DFT results

monoclinic Na$_2$H$_2$OSe (Pm, no. 6) (8 GPa) was studied in PBE+D3(BJ), where its calculated bandgap energy equals 2.34 eV.

hexagonal InS (indium monosulfide) (P6$_3$/mmc, no. 194) was studied in PBE+D3(BJ), where its calculated bandgap energy equals 0.78 eV. Measurements on InS (β, orthorhombic, Pnnm) find a band gap of 2.07 eV (indirect).

tetragonal KLaMn$_2$O$_6$ (P4/mmm, no. 123) (magnetic ordering: ferromagnetic) was studied in PBE, where its calculated bandgap energy equals 0.00 eV.

Within PBEsol0, tetragonal SiS2 (I-42d) (-1.5% biaxial strain in the (001) plane) is found to have a calculated bandgap energy of 4.30 eV.